Compound; Space group; Case; Theory; Remark; Result
MgSn2O5; No. 36; -; r2SCAN+rVV10; -; formation energy -2.15 eV/atom
Sr2SiO4; Fddd; -; MACE-MPA-0 (machine-learned potential); -; Debye characteristic temperature from elastic data 391.9 K
pyrochlore indium germanate; -; W-for-Ge substitution, 1 in 8; DFT-PBEsol; doubtful; cell spin magnetic moment 0.445 μ_B
MgNbGa2; P4/mmm; neutral Nb vacancy, 32-atom cell; HISS; -; density of states N(E) averaged over approximately E_F ± 0.4 eV 0.255 states/eV per atom
BaSrSi(110) surface; No. 216; 5.5 Å film; DFT-r2SCAN; -; surface energy per unit area 0.49 J/m2
CsRbH2Cl4; I422; (100) surface, 10.7 Å film; HISS+SOC; doubtful: it includes the strain energy of another functional's geometry; surface energy per unit area 0.08 J/m2
HfNbS2Te2; P2/m; sheet, 1 layer; r2SCAN-L; -; E_vac − E_F 4.72 eV
Pd4BiAs3; No. 44; -; optB88-vdW; -; calculated bandgap energy 0.00 eV
ScFeGe; No. 129; neutral Sc antisite on the Ge site, 24-atom cell, from the pure elements; DFT-r2SCAN; -; defect formation energy 3.41 eV
silver gallium selenide; No. 115; neutral Ar at an interstitial site, 32-atom cell, from the pure elements; DFT-HSE06; doubtful: it includes the strain energy of another functional's geometry; defect formation energy 2.84 eV
RbK5P2; P3m1; (11-20) surface, 14.1 Å film; HISS; doubtful: it includes the strain energy of another functional's geometry; surface energy per unit area 0.26 J/m2
Ga5Al2P7; R3m; neutral Li interstitial, 42-atom cell, from the pure elements; DFT-r2SCAN; -; defect formation energy 0.83 eV
trigonal lutetium trihydride; -; Zr-for-Lu substitution, 1 in 6; r2SCAN+D3(BJ)-ATM+SOC; -; substitution energy E_sub 1.00 eV
Ta2WCo9; -; (0001) thin film, about 12 Å thick ({111} on the underlying cubic axes), with Rh for the outermost Co; DFT-PBEsol; -; "average nearest-neighbor distance 2.510 Å; geometric thickness (center to center of the outermost atoms) 10.51 Å; substituent–host NN distance in the slab 2.530 Å"
Ta4Mo; -; (100) film, about 11 Å thick ({210} on the underlying cubic axes), with Zr for the outermost Ta; DFT-r2SCAN; -; density of states N(E) averaged over approximately E_F ± 0.2 eV 1.099 states/eV per atom
Ca3LaY3Te8; No. 166; neutral Te antisite on the Ca site, 30-atom cell, from the pure elements; MS0; doubtful: it includes the strain energy of another functional's geometry; defect formation energy 2.45 eV
Cu2ZrS3; No. 11; -; BEEF-vdW; -; CBM effective mass 0.77 m₀
RuNi3Ge2; No. 26; -; DFT-r2SCAN; -; formation energy -0.26 eV/atom
akimotoite (MgSiO3); R-3; Ag substituting for Si, 1 in 8; MN15-L; -; "cell spin magnetic moment 1 μ_B; maximum local spin moment 0.329 μ_B"
MgIn4Ga4; No. 139; neutral H at an interstitial site, 27-atom cell; DFT-HSE06; -; density of states N(E) averaged over approximately E_F ± 0.4 eV 0.351 states/eV per atom
MgPt4Pd4(110) surface; No. 139; 11.8 Å film; DFT-PBEsol; -; density of states N(E) averaged over approximately E_F ± 0.2 eV 1.350 states/eV per atom
NbPdCu4; F-43m; neutral Nb vacancy, 24-atom cell, from the pure elements; DFT-HSE06; doubtful: it includes the strain energy of another functional's geometry; defect formation energy 1.35 eV
FrRbMnF6; F-43m; -; DFT-PBEsol; doubtful; CBM effective mass 8.27 m₀
HfTi2In; P4/mmm; Pb substituting for In, 1 in 8; rev-vdW-DF2; -; density of states N(E) averaged over approximately E_F ± 0.4 eV 1.238 states/eV per atom
TeSe2; No. 166; freestanding sheet, 5 layers; HSE06+D3; -; conduction band minimum below the vacuum level 5.20 eV
Hf5Ga2C3; No. 12; neutral Ga vacancy defect, 30-atom cell, from the pure elements; r2SCAN+D3(BJ); doubtful: it includes the strain energy of another functional's geometry; defect formation energy 3.12 eV
Mg4AlSn; P4/mmm; (101) surface, 3.9 Å film; DFT-r2SCAN; -; surface energy per unit area 0.60 J/m2
IrGe2; No. 225; neutral Ge vacancy defect, 24-atom cell; LAK; -; density of states N(E) averaged over approximately E_F ± 0.4 eV 0.460 states/eV per atom
Pd2AsTe; No. 14; Ge-for-As substitution, 1 in 8; DFT-r2SCAN; -; density of states N(E) averaged over approximately E_F ± 0.4 eV 0.444 states/eV per atom
RbAmCO5; P63/mmc; neutral O vacancy (4-fold site), 48-atom cell; N12; doubtful; "density of states N(E) averaged over approximately E_F ± 0.4 eV 0.488 states/eV per atom; spin polarization around the Fermi energy 100 %"
PdRhRu12; P2/m; -; DFT-r2SCAN; -; "density ρ 12.36 g/cm³; average nearest-neighbor distance 2.643 Å; a-axis lattice constant 4.644 Å; unit-cell parameter b 2.679 Å; unit-cell parameter c 15.43 Å; interaxial angle β in the conventional cell 95.74 deg"
CaInCl3; Cmcm; Hg substituting for In, 1 in 6; DD-RSH-CAM; -; "calculated width of the largest electronic gap close to E_F 2.574 eV; calculated HOMO-LUMO energy gap ΔE_HL 2.448 eV; cell spin magnetic moment 1 μ_B; maximum local spin moment 0.507 μ_B"